formula, space group, system, theory, result
rhombohedral GaAgTe2, R3m, "neutral vacancy on the Te sublattice (next to 1 Ag and 3 Ga), 28 atoms/cell", GGA-PBEsol, "near-Fermi-level density of states (DOS, window half-width ≈ 0.4 eV) 0.445 states/eV per atom"
Mn2CoPtNi8, P2/m, -, SOGGA11, "near-Fermi-level density of states (DOS, window half-width ≈ 0.4 eV) 1.523 states/eV per atom; spin polarisation of the electronic states near the Fermi level -8.07 %; highest spin moment of any atom 2.949 Bohr magnetons"
WRh3, P63/mmc, "Sr substituting for Rh, 5.56% Sr", r2SCAN-L, "near-Fermi-level density of states (DOS, window half-width ≈ 0.4 eV) 0.785 states/eV per atom"
tetragonal ZnPd14Sc, P4/mmm, -, r2SCAN+SOC, "near-Fermi-level density of states (DOS, window half-width ≈ 0.4 eV) 1.008 states/eV per atom"
orthorhombic Ga2Zn3Ge3N8, Cmm2, -, HSE, "near-Fermi-level density of states (DOS, window half-width ≈ 0.4 eV) 0.005 states/eV per atom"
MoSn3S4Te4, Cm, "neutral Mo-on-Sn antisite (3-fold site), 24-atom cell", r2SCAN+SOC, "near-Fermi-level density of states (DOS, window half-width ≈ 0.4 eV) 0.458 states/eV per atom"
monoclinic GaY4TeSe2, P2/m, "substitutional Al on the Ga site, 1 out of 4", DFT-LDA, "near-Fermi-level density of states (DOS, window half-width ≈ 0.4 eV) 0.401 states/eV per atom"
hexagonal GaNiHf, P-62m, -, MS-B86bl, "near-Fermi-level density of states (DOS, window half-width ≈ 0.4 eV) 0.392 states/eV per atom"
rhombohedral Sn4Pt3, R-3m, "substitutional Pb on the Sn site (7-fold site), Pb doping level: 25%", HSE, "near-Fermi-level density of states (DOS, window half-width ≈ 0.4 eV) 0.283 states/eV per atom"
orthorhombic Sc4CSe3, Cmmm, "substitutional Mo on the Sc site (12-fold site), 1 out of 16", DFT-LDA, "near-Fermi-level density of states (DOS, window half-width ≈ 0.4 eV) 0.402 states/eV per atom"
L12 Co3V, -, -, WC, "near-Fermi-level density of states (DOS, window half-width ≈ 0.4 eV) 1.017 states/eV per atom"
tetragonal PdIr3La2Si4, P-4m2, "neutral vacancy on the La sublattice, 30 atoms/cell", r2SCAN-L, "near-Fermi-level density of states (DOS, window half-width ≈ 0.4 eV) 0.606 states/eV per atom"
orthorhombic AgAuLa2Mg4, Amm2, "substitutional Sn on the Mg site (next to 2 Ag, 1 Au, 5 La and 4 Mg), 1 out of 16", AM05, "near-Fermi-level density of states (DOS, window half-width ≈ 0.4 eV) 0.644 states/eV per atom"
tetragonal BiAu7Ba2, P-4m2, "substitutional Cd on the Bi site, 1 out of 4", r²SCAN, "near-Fermi-level density of states (DOS, window half-width ≈ 0.4 eV) 0.319 states/eV per atom"
TiNbW2Al12, Pmmm, -, GGA-PBEsol, "near-Fermi-level density of states (DOS, window half-width ≈ 0.4 eV) 0.360 states/eV per atom"
orthorhombic V2CaO4, Cmcm, "substitutional Cd on the vanadium site, 1 out of 12", r2SCAN+rVV10, "near-Fermi-level density of states (DOS, window half-width ≈ 0.4 eV) 0.326 states/eV per atom; spin polarisation of the electronic states near the Fermi level 99.91 %; total magnetic moment per cell 21 Bohr magnetons; highest spin moment of any atom 1.633 Bohr magnetons"
hexagonal Ga3Rh2RuSc3, P-62m, "neutral vacancy on the Ga sublattice, 27 atoms/cell", GGA-PBEsol, "near-Fermi-level density of states (DOS, window half-width ≈ 0.4 eV) 0.663 states/eV per atom"
cubic FeSrO3, -, "substitutional Mg on the Sr site, 1 out of 7", r²SCAN, "near-Fermi-level density of states (DOS, window half-width ≈ 0.4 eV) 0.167 states/eV per atom; spin polarisation of the electronic states near the Fermi level 11.47 %; total magnetic moment per cell 27.47 Bohr magnetons; highest spin moment of any atom 3.321 Bohr magnetons"
tetragonal Hf2Si, I4/mcm, "substitutional Pd on the Si site, Pd doping level: 25%", rMS-RPBEl, "near-Fermi-level density of states (DOS, window half-width ≈ 0.4 eV) 0.705 states/eV per atom"
triclinic ordered PdSe0.5Te0.75S0.75, P1, -, rVV10, "near-Fermi-level density of states (DOS, window half-width ≈ 0.4 eV) 0.569 states/eV per atom"
tetragonal Ru2MnNb, P4/mmm, "neutral Ru antisite on the Nb site, 32 atoms/cell", TASK, "near-Fermi-level density of states (DOS, window half-width ≈ 0.4 eV) 0.618 states/eV per atom; spin polarisation of the electronic states near the Fermi level 52.78 %; total magnetic moment per cell 35.97 Bohr magnetons; highest spin moment of any atom 4.002 Bohr magnetons"
tetragonal Bi4Sc5Te, I4/m, -, GAM, "near-Fermi-level density of states (DOS, window half-width ≈ 0.4 eV) 0.389 states/eV per atom"
hexagonal BiNbMg14, P-6m2, -, OFR2, "near-Fermi-level density of states (DOS, window half-width ≈ 0.4 eV) 0.497 states/eV per atom"
orthorhombic WTi3Si8, C222, "substitutional Ge on the Si site (next to 9 Si, 4 Ti and 1 W), 1 out of 16", GGA-PBEsol, "near-Fermi-level density of states (DOS, window half-width ≈ 0.4 eV) 0.343 states/eV per atom"
orthorhombic Zn6Ca5Sr, Cmmm, -, BEEF-vdW, "near-Fermi-level density of states (DOS, window half-width ≈ 0.4 eV) 0.692 states/eV per atom"
orthorhombic Zn3AuBa2, Fmmm, -, r²SCAN, "near-Fermi-level density of states (DOS, window half-width ≈ 0.4 eV) 0.701 states/eV per atom"
monoclinic AlAu3Pd, C2/m, -, r²SCAN, "near-Fermi-level density of states (DOS, window half-width ≈ 0.4 eV) 0.290 states/eV per atom"
trigonal Hf3S4Te2, P-3m1, "neutral H interstitial, 36 atoms/cell", N12, "near-Fermi-level density of states (DOS, window half-width ≈ 0.4 eV) 0.264 states/eV per atom"
Co8PdS8, I4/mmm, "Sn substituting for Co, 1 in 16", BEEF-vdW, "near-Fermi-level density of states (DOS, window half-width ≈ 0.4 eV) 0.667 states/eV per atom"
Mg4IrCu, I422, "Cd substituting for Mg, 1 in 32", GGA-PBEsol, "near-Fermi-level density of states (DOS, window half-width ≈ 0.4 eV) 0.286 states/eV per atom"
rhombohedral AlCu4Pt3, R3m, -, r²SCAN, "near-Fermi-level density of states (DOS, window half-width ≈ 0.4 eV) 0.520 states/eV per atom"
orthorhombic Nb5B2As, Fmmm, -, GGA-PBEsol, "near-Fermi-level density of states (DOS, window half-width ≈ 0.4 eV) 0.310 states/eV per atom"